formula & symmetry & functional & remark & highest optical phonon frequency at Γ [cm^-1] \\
\hline
Hf2TaGe6 & C222 & PBEsol & without LO-TO splitting & 239 \\